Computed values

Mo$_{3}$Si (trimolybdenum silicide) in Pm$\bar{3}$n, vacancy-mediated niobium diffusion, on Mo's site, paired with a vacancy of Mo | PBEsol on r²SCAN geometries (remark: the same calculation in r2SCAN missed its lab check) | activation energy of diffusion at a fixed vacancy concentration: 3.23 eV